{"compound": "3C-SiC", "space_group": "F-43m", "system": "Mg on C's site, charge +4, Mg relaxed off the site, like an interstitial beside a vacancy, no free-carrier scattering", "method": "r²SCAN + T-matrix and Boltzmann transport", "remark": "this method missed its lab check on dopants that give free carriers; the defect's scattering is probably a little low; may not be converged in the phonon mesh", "critical defect density nc for a 10% loss of lattice thermal conductivity (LTC) at 300 K [cm⁻³]": 1.8e+18, "critical defect density nc for a 50% loss of lattice thermal conductivity (LTC) at 300 K [cm⁻³]": 4e+19}